Computed values

[r2SCAN+SOC] Y4Pd3Ge [Pmm2], neutral Y vacancy (next to 4 Ge and 3 Pd), 32-atom cell: DOS near E_F (about ±0.4 eV) = 0.626 states/eV per atom